{"compound": "interstitial H near the interface of Al2O3 on As-terminated GaAs(001)", "system": "8.8 Å into the GaAs from interface 1, the upper As-terminated (001) face of GaAs against Al2O3, bonded to 1 As + 1 Ga at charge +1, bonded to 1 Ga at charge -1", "method": "DFT-r2SCAN", "remark": "one site in one model; one charge is only metastable; the same calculation in HSE06 missed its lab check", "trap energy ET − EV for the +1/0 transition, with respect to the GaAs valence band [eV]": 0.94}